| Formula | Space group | Theory | max. atomic-sphere spin moment m$_s$ [Bohr magnetons] |
|---|---|---|---|
| NaTlTcBr$_6$ | P$\bar{3}$1c, trigonal | r2SCAN+rVV10 | 2.19 |